Q: What does MACE-MPA-0 (machine-learned potential) give for MgZnSe2 [P3m1] (-2% uniaxial strain along [0001])?
A: The energy relative to the unstrained cell is 2.228 meV/atom and the uniaxial stress, positive in tension is -1.362 GPa.

Q: What does r2SCAN meta-GGA give for Ba3P2O8 [R-3m] (+6.75% shear strain between [1-100] and [11-20])?
A: The energy relative to the unstrained cell is 7.151 meV/atom and the shear stress is 2.322 GPa.

Task: estimate the EAM (force field) result for MoSi2-type AlAu2 ((110) in-plane biaxial strain of +3%, no out-of-plane cell relaxation).
Answer: energy relative to the unstrained cell 22.27 meV/atom and mean in-plane stress, positive in tension 6.332 GPa

Task: estimate the DFT (PBEsol) result for gallium monoarsenide ((110) in-plane biaxial strain of +2%, no out-of-plane cell relaxation).
Answer: energy relative to the unstrained cell 9.119 meV/atom and mean in-plane stress, positive in tension 3.103 GPa

Q: What does PET-OMat-S+D3(BJ) (machine-learned potential) give for ThK2Br6 [#162] (+2% [11-20] uniaxial strain)?
A: The energy relative to the unstrained cell is 0.633 meV/atom and the uniaxial stress, positive in tension is 0.263 GPa.

Task: estimate the DFT (PBEsol) result for alpha-quartz germanium(IV) oxide (+0.8% [1-100] uniaxial strain).
Answer: energy relative to the unstrained cell 0.121 meV/atom and uniaxial stress, positive in tension 0.357 GPa

Q: What does optB88-vdW give for Sr4Ba3O7 [#71] (-1.2% [001] uniaxial strain)?
A: The energy relative to the unstrained cell is 1.082 meV/atom and the uniaxial stress, positive in tension is -1.481 GPa.

Q: What does DFT (PBEsol) give for Cd4Mg2TeSSe4 [#12] (under biaxial strain of -0.75% in the (001) plane)?
A: The energy relative to the unstrained cell is 0.903 meV/atom and the mean in-plane stress, positive in tension is -0.883 GPa.